First-principles data

When AgBiOSe (P4/nmm) is calculated with r²SCAN+D3(BJ), the a is 3.973 angstrom, the unit cell dimension c is 9.478 angstrom, the calculated density is 9.144 g/cm^3 and the mean nearest-neighbour distance is 2.550 angstrom. When Hf3ZrIn2C2 (P3m1) is calculated with DFT-PBEsol, the near-Fermi-level density of states (DOS, window half-width ≈ 0.2 eV) is 0.260 states/eV per atom, the G_H is 96.75 GPa, the VRH Young's modulus is 234.9 GPa, the elastic stiffness constant C11 is 284.7 GPa, the elastic stiffness constant C12 is 71.31 GPa and the elastic stiffness constant C13 is 67.56 GPa. When Zr2Ir2BiSb (P-4m2) is calculated with optB88-vdW, the volume is 22.4 Å³/atom. We ran DFT-r2SCAN on HfNb2 (Cmcm) (remark: without LO-TO splitting) and found that its top zone-centre optical mode is 208 1/cm. We ran WC on tetragonal HfTiMnPt (P4mm, no. 99) and found that its near-Fermi-level density of states (DOS, window half-width ≈ 0.2 eV) is 0.653 states/eV per atom and its Fermi velocity averaged over the Fermi surface is 3.780 10⁵ m/s. We ran OFR2 on ScIn2AlN4 (R-3m) (+3.6% biaxial strain in the (0001) plane, other dimensions held) and found that its total energy per atom referenced to zero strain is 41.77 meV atom⁻¹ and its mean biaxial stress (tension positive) is 15.55 GPa. We ran DFT-PBEsol on monoclinic NaAlS₂ (C2/c, no. 15) and found that its relative permittivity ε_r (electronic contribution, averaged over directions) is 4.287 and its directionally averaged long-wavelength refractive index is 2.071. We ran DFT-PBEsol on rhombohedral Li₃MoO₃F₃ (R3, no. 146) (P = 1.5 GPa) and found that its volume is 10.0 Å³/atom. When K2NaI3 (Immm) is calculated with DFT-PBEsol, the volume is 39.6 Å³/atom. We ran DFT-HSE06 on KGaBr3 (C2/m) and found that its theoretical minimum vertical band gap is 4.156 eV. We ran SevenNet-0+D3(BJ) (machine-learned potential) on rhombohedral MgS₂O₆ (R3, no. 146) and found that its lowest zone-center optical phonon frequency (negative if imaginary) is 114.6 1/cm. We ran rev-vdW-DF2 on cubic Ba₂As (Fm3̄m, no. 225) and found that its theoretical band gap is 0.00 eV. When monoclinic ScBiSe₃ (P2₁/m, no. 11) is calculated with DFT-HSE06 (remark: without LO-TO splitting), the top zone-centre optical mode is 283 1/cm. When monoclinic Sn₃Ge₃Se₂Te₄ (Cm, no. 8) (P = 6 GPa) is calculated with DFT-HSE06, the theoretical minimum vertical band gap is 0.222 eV. Experimentally, Cd2PbO4 (amorphous) has an electron mass of 0.3 m_e. When Cd2PbO4 (C2/m) is calculated with MVS, the m_e* is 0.22 m0. When tetragonal NbPdGe (I4/mmm, no. 139) is calculated with DFT-HSE06, the theoretical band gap is 0.00 eV. We ran DFT-r2SCAN on MoSi2-type Ti₂Pd (I4/mmm, no. 139) ((110)-plane biaxial strain: +1.5%) and found that its lowest zone-center optical phonon frequency (negative if imaginary) is 140.1 1/cm. When tetragonal SnSi₆C₇ (I4̄m2, no. 119) is calculated with DFT-r2SCAN, the a is 3.144 angstrom, the unit cell dimension c is 31.30 angstrom, the calculated density is 3.986 g/cm^3 and the mean nearest-neighbour distance is 1.913 angstrom. We ran DFT-PBEsol on B2 cadmium(II) oxide and found that its near-Fermi-level density of states (DOS, window half-width ≈ 0.2 eV) is 0.293 states/eV per atom, its Fermi velocity averaged over the Fermi surface is 1.593 10⁵ m/s and its E − E_rocksalt is 374.3 meV atom⁻¹. We ran DFT-PBEsol on Mg2STe (R3m) and found that its volume is 27.5 Å³/atom. When rhombohedral Hf₂ZnN (R3̄m, no. 166) ((0001)-plane biaxial strain: -1.2%) is calculated with DFT-r2SCAN (remark: doubtful), the Fermi velocity averaged over the Fermi surface is 4.937 10⁵ m/s. We ran AM05 on triclinic Hf₃Zr₃C (P1, no. 1) (remark: doubtful: it includes the strain energy of another functional's geometry) and found that its formation energy from the elements is -0.22 eV/atom. When orthorhombic Mg₂RuZn (Imm2, no. 44) is calculated with DFT-PBEsol, the resistivity ρ at 300 K is 20.1 μΩ·cm. We ran rev-vdW-DF2 on V2BC (Amm2) (on the lattice of Ti2BC) and found that its theoretical band gap is 0.00 eV. We ran DFT-HSE06 on rhombohedral Hf₅Ga₂C₃ (R3̄m, no. 166) (P = 12 GPa) and found that its theoretical band gap is 0.00 eV. In the lab, MnTe (hexagonal, P63/mmc) shows a density of 6 g/cm³ (298 K). We ran DFT-PBEsol on orthorhombic manganese(II) telluride (MnTe) (Cmc2₁, no. 36) and found that its calculated density is 5.226 g/cm^3, its mean nearest-neighbour distance is 2.654 angstrom, its a is 4.376 angstrom, its lattice parameter b is 7.382 angstrom, its unit cell dimension c is 7.182 angstrom and its mean bond length between the Te site and its 4 nearest neighbours is 2.662 angstrom. We ran DFT-PBEsol on IrCo2AlGa2 (I4mm) and found that its bulk elastic modulus is 213 GPa. We ran DFT-r2SCAN on monoclinic La₂AgAuIn₂Ga₄ (C2, no. 5) ((001)-plane biaxial strain: +0.8%) and found that its volume is 22.4 Å³/atom. When tetragonal RuCuAl (I4mm, no. 107) is calculated with DFT-PBEsol, the lowest zone-center optical phonon frequency (negative if imaginary) is 189.2 1/cm. When hexagonal Mg₅In (P6̄2m, no. 189) is calculated with DFT-r2SCAN, the near-Fermi-level density of states (DOS, window half-width ≈ 0.2 eV) is 0.450 states/eV per atom, the directionally averaged bare plasma frequency is 7.123 eV, the ω_p (basal plane) is 7.228 eV, the intraband plasma frequency ω_p (E ∥ c) is 6.907 eV, the ρ_0λ averaged over transport directions is 10.00 10⁻¹⁶ Ω m² and the in-plane ρ_0 × λ (⊥ c) is 10.02 10⁻¹⁶ Ω m². When MgHfIrTl (F-43m) is calculated with PET-OMAD-S (machine-learned potential), the bulk elastic modulus is 138 GPa. Experimentally, unstrained Pd (Fm-3m) has a band gap of 0 eV (a metal, no gap). When face-centered cubic palladium (under uniaxial strain of +0.8% in the [111] direction) is calculated with r²SCAN-L, the theoretical band gap is 0.00 eV.